Simulation summary

r²SCAN gives a C dangling bond with three Si back bonds near the interface of SiO2 on 4H-SiC{0001} polar faces (0.8 Å into the 4H-SiC from interface 2, the C face, (000-1), of 4H-SiC against SiO2, total charge 0, reaction: C• + NH3 → C-NH2 + H) (remark: one path at one site in one model; not checked against measurements) an IS energy referenced to the separated reactants, neutral dangling bond and gas-phase NH3 of 0.84 eV, a transition-state energy relative to the isolated neutral dangling bond and gas-phase NH3 of 2.71 eV and a final-state energy on the reaction path, measured from the unreacted neutral dangling bond and isolated NH3 of 2.01 eV.